We ran r²SCAN on W2Si (I4/mcm) and found that its states at the Fermi level per eV per atom of its element (W 5d) is 0.72 and its states at the Fermi level per eV per atom of its element (Si 3p) is 0.078.